Calculated properties

Within r²SCAN+rVV10, a surface W atom (bonded to 10 W, and to Cl of the adsorbate; level with the adsorbate-free surface's top heavy atom; one of 3 alike) beside adsorbed atomic Cl on bare W(110) (coverage 0.88 per nm²) is found to have a shortest W–W bond of 2.69 angstrom, a d_max(W–W) of 3.20 angstrom and a distance from surface W to the bonded Cl atom of the adsorbate of 2.58 angstrom.